Computed values

pristine Cu(111), reaction [C6H6N]* + SiH3(NSi2H6) → NSi2H6* + [C6H6N]SiH3 at a full inhibitor layer of aniline (bound by aniline → C6H6N* + ½ H2; 5.4 per nm²), cell footprint 1.48 nm², gas pressure set to 10 Pa by transition-state theory on rev-vdW-DF2//r²SCAN+rVV10 (remark: not checked against measurements; a surface atom is drawn up, over an unknown barrier; an inhibitor lifts off the surface, over an unknown barrier; from a constrained structure, not a true saddle; with estimated vibrations) => Arrhenius Ea of the reaction from the adsorbed state at 250 °C 2.35 eV, log10 of the first-order rate constant for reaction of the adsorbed species, in s⁻¹, at 250 °C -12.7, log10 of the reaction probability per surface collision at 250 °C -26.6
dried non-crystalline SiO₂ featuring exposed, strained Si sites and free OH groups at an areal density of 1.4 nm⁻², reaction Ru(EtCp)2 → RuC14H17* + H* (Ru(EtCp)2 = bis(ethylcyclopentadienyl)ruthenium) at a full inhibitor layer of aniline (bound by aniline → C6H6N* + H*; 1.4 per nm²), cell footprint 1.45 nm², gas pressure set to 10 Pa by transition-state theory on optB88-vdW//r²SCAN+rVV10 (remark: not checked against measurements; one patch of a glass that a learned potential made; the slab has a lower form; with estimated vibrations) => Arrhenius Ea of the reaction from the adsorbed state at 250 °C 2.35 eV, log10 of the first-order rate constant for reaction of the adsorbed species, in s⁻¹, at 250 °C -11.5, log kb (base 10, backward reaction, s⁻¹) at 250 °C 3.4, lg(rf / s⁻¹) per site, reverse reaction excluded, T = 250 °C -15.0